DFT results

Task: estimate the r²SCAN result for KCN in R3m.
Answer: formation energy per atom -0.37 eV per atom
Experimentally, KCN (Fm-3m) has a formation enthalpy of -26.9 kcal/mol (298 K).

Task: estimate the r2SCAN+rVV10 result for RbNaCu2O4 (rubidium sodium copper oxide) in #11.
Answer: shear modulus 18 GPa and E-modulus 47 GPa

Task: estimate the constrained RPA (on PBEsol's bands without spin) result for copper metagermanate in #9.
Answer: U_cRPA (frontier d bands) 2.1 eV, frontier d-band interaction-to-bandwidth ratio U/W (cRPA) 1.25 and ratio of the intersite electron-transfer energy cost to the hopping-induced orbital broadening 1.30

Task: estimate the r2SCAN+U result for RbCoF4 (rubidium cobalt fluoride) in #63.
Answer: density ρ 3.37 g/cc and formation energy ΔEcp relative to the most competing phases 51 meV per atom

Task: estimate the HSE result for RbKO in F-43m.
Answer: cell volume per atom 23.9 Å^3/atom

Q: What does r²SCAN give for NaGeVO5 in #9?
A: The density ρ is 3.96 g/cc, the formation energy ΔEcp relative to the most competing phases is 59 meV per atom and the cohesive energy per atom is 5.17 eV per atom.

Q: What does HSE give for SrBe2P2 (strontium beryllium phosphide) in #139?
A: The calculated smallest direct gap is 1.49 eV.

Q: What does r²SCAN give for Ca9Si3Sb2 in #164?
A: The net magnetization is 0.00 Bohr magnetons per atom.